DFT results

formula & symmetry & case & theory & remark & result \\
\hline
Ba3Sb2O8 & R-3m, rhombohedral & under biaxial strain of +2.4% in the (0001) plane & DFT-r2SCAN & without LO-TO splitting & highest-frequency Γ mode without LO–TO splitting 776 cm⁻¹ \\
Na2Ga2OSe3 & C2, monoclinic & - & HISS+SOC & - & calculated min. direct gap 3.444 eV \\
Ga5Al3TeSe7 & P3m1, trigonal & under biaxial strain of -0.75% in the (0001) plane & r2SCAN+D3(BJ) & - & relative change in the (0001) interplanar spacing 0.397 % \\
Ni2In-type MnCoGe & - & uniaxial strain ε = +3% along [11-20] & DFT-PBEsol & without LO-TO splitting & highest-frequency Γ mode without LO–TO splitting 298 cm⁻¹ \\